First-principles data

| Crystal | Space group | System | Method | Result |
|---|---|---|---|---|
| intermetallic CuInSn | F-43m, no. 216 | (110)-oriented surface, thickness t = 13.4 Å | PBEsol | work function Φ 4.32 eV |
| ordered Hf₁.₅Zr₁.₅CN₂ | P3m1, no. 156 | germanium substituting for carbon (GeC) (next to 6 Zr), 1 out of 6 | optB88-vdW | near-Fermi-level density of states (DOS, window half-width ≈ 0.4 eV) 0.286 states/eV per atom |